[r2SCAN+SOC] tetragonal ZrTaIr2 (110) surface (space group P4/mmm, no. 123), t_film = 8.4 Å: work function = 4.2 eV
[r2SCAN] tetragonal V2Sn (101) surface (space group I4/mmm, no. 139), t_film = 9.1 Å (remark: doubtful): work function = 3.3 eV